Calculated properties

I-atom loss on electron ionization of gaseous SiFClI (products: SiFCl⁺ + I + 2 e⁻) / ωB97M-V//ωB97X-D3(BJ) (remark: not checked against measurements) / thermochemical threshold energy at 0 K: 11.18 eV
the gas-phase dissociative ionization e⁻ + Nb(NtBu)(OH) → Nb(NtBu) + OH⁺ + 2 e⁻ / PBE0-D3(BJ)//ωB97X-D3(BJ) (remark: not checked against measurements; a ground state's spin is unsure) / thermochemical threshold energy at 0 K: 17.59 eV
the gas-phase dissociative ionization e⁻ + PHMe → PH + CH3⁺ + 2 e⁻ / ωB97M-V//ωB97X-D3(BJ) (remark: not checked against measurements) / thermochemical threshold energy at 0 K: 12.66 eV
gas-phase dissociative electron attachment e⁻ + SnCl3(OPh) → SnCl3 + OPh⁻ / B2GP-PLYP-D3(BJ)//ωB97X-D3(BJ) (remark: not checked against measurements) / thermochemical threshold energy at 0 K: 0.16 eV
gas-phase dissociative ionization e⁻ + AlMePh → AlMe⁺ + Ph + 2 e⁻ / ωB97M-V//ωB97X-D3(BJ) (remark: not checked against measurements) / thermochemical threshold energy at 0 K: 9.94 eV
F⁻ production by DEA to gas-phase SnF<sub>4</sub>(AsH<sub>3</sub>) with SnF<sub>3</sub>(AsH<sub>3</sub>) as the neutral fragment / r2SCAN-D4//ωB97X-D3(BJ) (remark: not checked against measurements) / thermochemical threshold energy at 0 K: 1.29 eV
gas-phase dissociative electron attachment e⁻ + InEt2 → InEt + C2H5⁻ / CCSD(T)//ωB97X-D3(BJ) (remark: not checked against measurements) / thermochemical threshold energy at 0 K: 1.11 eV
the gas-phase dissociative electron attachment e⁻ + CH2FCN → CH2FC⁻ (as loosely held pieces) + N, parent molecule: fluoroacetonitrile / B2GP-PLYP-D3(BJ)//ωB97X-D3(BJ) (remark: not checked against measurements) / thermochemical threshold energy at 0 K: 4.29 eV
the gas-phase dissociative electron attachment e⁻ + Sb(SH)2 → Sb(SH) + SH⁻ / ωB97M-V//ωB97X-D3(BJ) (remark: not checked against measurements) / thermochemical threshold energy at 0 K: 0.18 eV
gas-phase dissociative electron attachment e⁻ + RuCp(CO) → RuCp⁻ + CO / ωB97M-V//ωB97X-D3(BJ) (remark: not checked against measurements; a ground state's spin is unsure) / thermochemical threshold energy at 0 K: 1.67 eV
Cl⁺ fragment ion production via e⁻ + ZnCl<sub>2</sub> → ZnCl + Cl⁺ + 2e⁻ in the gas phase / B2GP-PLYP-D3(BJ)//ωB97X-D3(BJ) (remark: not checked against measurements) / thermochemical threshold energy at 0 K: 17.19 eV
the gas-phase dissociative ionization e⁻ + C2F5CN → CF2CF2CN + F⁺ + 2 e⁻, parent molecule: pentafluoropropionitrile / B2GP-PLYP-D3(BJ)//ωB97X-D3(BJ) (remark: this method's mean absolute error is over its lab check's limit) / thermochemical threshold energy at 0 K: 22.58 eV
the gas-phase ion-pair formation e⁻ + TaCl4(NHMe) → TaCl3(NHMe)⁺ + Cl⁻ + e⁻ / ωB97M-V//ωB97X-D3(BJ) (remark: not checked against measurements) / thermochemical threshold energy at 0 K: 6.82 eV
RhO(OH)⁻ + OH channel of dissociative attachment to RhO(OH)<sub>2</sub> in the gas phase / ωB97M-V//ωB97X-D3(BJ) (remark: not checked against measurements; unsure, as CCSD(T) disagrees) / thermochemical threshold energy at 0 K: 0.51 eV
the gas-phase dissociative ionization e⁻ + PCl2(NEtMe) → PCl(NEtMe)⁺ + Cl + 2 e⁻ / B2GP-PLYP-D3(BJ)//ωB97X-D3(BJ) (remark: not checked against measurements) / thermochemical threshold energy at 0 K: 9.89 eV
gas-phase dissociative ionization e⁻ + Ni(CO)3(thf) → Ni(CO)3 + THF⁺ + 2 e⁻, thf: tetrahydrofuran / PBE0-D3(BJ)//ωB97X-D3(BJ) (remark: not checked against measurements) / thermochemical threshold energy at 0 K: 9.43 eV